Compound, Symmetry, System, Functional, Remark, Result
Na2YTlBr6, R3, "Pb substituting for Tl, 1 in 4", r2SCAN, -, net spin magnetic moment per cell 1 μB; largest on-site spin moment 0.413 μB
InPO4, "I4_1/amd, no. 141", "substitutional Ti impurity at the In site (Ti_In), substituted fraction x = 1/8", Hartree-Fock, -, net spin magnetic moment per cell 1 μB; largest on-site spin moment 0.887 μB
CrAs2, "Pnn2, no. 34", "neutral H in an interstitial position (H_i), periodic cell with 36 atoms", LDA, doubtful, net spin magnetic moment per cell 0.472 μB; largest on-site spin moment 2.497 μB
chalcopyrite AgGaSe2, "I-42d, no. 122", "substitutional Pd impurity at the Ag site (Pd_Ag), substituted fraction x = 1/10", LMBJ, -, net spin magnetic moment per cell 1 μB; largest on-site spin moment 0.627 μB
Rb2HgO2, "I4/mmm, no. 139", "substitutional F impurity at the O site (F_O), substituted fraction x = 1/18", r2SCAN+rVV10, -, net spin magnetic moment per cell 1 μB; largest on-site spin moment 0.506 μB
Cs2AgAuCl2Br4, I4/mmm, "Se substituting for Cl, 1 in 8", HSE06, -, net spin magnetic moment per cell 1 μB
ordered InAs0.5Sb0.5, "P1, no. 1", "neutral Sb monovacancy (V_Sb) (site 1 of 2), periodic cell with 32 atoms", r2SCAN+D3(BJ), -, net spin magnetic moment per cell 0.951 μB; largest on-site spin moment 0.156 μB
Ti5Pt5Ge3Si2, "R3m, no. 160", "substitutional Au impurity at the Pt site (Au_Pt) (site 2 of 5), doped with 20% gold", BLYP, -, net spin magnetic moment per cell 0.916 μB; largest on-site spin moment 0.700 μB
K5F4Cl, R-3m, "neutral F vacancy (site 1 of 2), 40-atom cell", r2SCAN, -, net spin magnetic moment per cell 1 μB; largest on-site spin moment 0.021 μB
SrTa4O11, "P6_322, no. 182", "substitutional Y impurity at the Ta site (Y_Ta) (site 1 of 2), substituted fraction x = 1/8", PBEsol, -, net spin magnetic moment per cell 2 μB; largest on-site spin moment 0.274 μB
Ga2Al5As7, "Cm, no. 8", "neutral native As interstitial (As_i), periodic cell with 42 atoms", LDA, -, net spin magnetic moment per cell 1 μB; largest on-site spin moment 0.447 μB
SrHfO3, "Cmcm, no. 63", "substitutional In impurity at the Sr site (In_Sr) (4-fold site), substituted fraction x = 1/8", TASK, -, net spin magnetic moment per cell 0.997 μB; largest on-site spin moment 0.445 μB
SnZrBr6, C2/m, "In substituting for Sn, 1 in 4", r2SCAN+D3(BJ), -, net spin magnetic moment per cell 1 μB; largest on-site spin moment 0.308 μB
MnPdO4, -, "substitutional N impurity at the O site (N_O) (next to 2 Mn and 1 Pd) in a sheet, substituted fraction x = 1/24", PBEsol, not the ground state, net spin magnetic moment per cell 17 μB; largest on-site spin moment 2.578 μB
ordered Zr0.75Ti0.25O2, "Cmmm, no. 65", "substitutional Bi impurity at the Zr site (Bi_Zr) (site 1 of 2), substituted fraction x = 1/6", r2SCAN+D3(BJ)-ATM, doubtful, net spin magnetic moment per cell 0.500 μB; largest on-site spin moment 0.081 μB
orthorhombic MgGeN2, Pna21, "Bi substituting for Mg, 1 in 8", r2SCAN, -, net spin magnetic moment per cell 1 μB; largest on-site spin moment 0.191 μB
RbKAuSb, "Ama2, no. 40", "neutral H in an interstitial position (H_i), periodic cell with 32 atoms", LDA, doubtful, net spin magnetic moment per cell 0.269 μB; largest on-site spin moment 0.021 μB
Hg5SSeTe3, "Cm, no. 8", "substitutional Bi impurity at the Te site (Bi_Te) (site 3 of 3), substituted fraction x = 1/9", r2SCAN, "doubtful: the moment doesn't fit the electron count, so bands are partly filled on this k-mesh", net spin magnetic moment per cell 0.574 μB; largest on-site spin moment 0.092 μB
TlCoBiCl6, "P312, no. 149", "substitutional Br impurity at the Cl site (Br_Cl), substituted fraction x = 1/18", SOGGA, -, net spin magnetic moment per cell 9 μB; largest on-site spin moment 2.504 μB
zinc blende beryllium selenide, F-43m, "Ag substituting for Be, substituted fraction x = 1/27", r2SCAN, doubtful, net spin magnetic moment per cell 0.250 μB; largest on-site spin moment 0.039 μB
MgSc2HfO6, "R3, no. 146", "neutral Sc-on-Hf antisite (Sc_Hf), periodic cell with 40 atoms", OFR2, -, net spin magnetic moment per cell 0.999 μB; largest on-site spin moment 0.126 μB
K6Fe2O5, "Cm, no. 8", "neutral K monovacancy (V_K) (4-fold site), periodic cell with 26 atoms", LDA+U, -, net spin magnetic moment per cell 1 μB; largest on-site spin moment 3.672 μB
In2NP, Pmm2, "neutral In vacancy (next to 4 P), 24-atom cell", r2SCAN, doubtful, net spin magnetic moment per cell 0.231 μB; largest on-site spin moment 0.035 μB
K3CrO8, "I-42m, no. 121", "neutral K monovacancy (V_K) (8-fold site), periodic cell with 24 atoms", SCAN, "doubtful: the moment doesn't fit the electron count, so bands are partly filled on this k-mesh", net spin magnetic moment per cell 2.809 μB; largest on-site spin moment 1.229 μB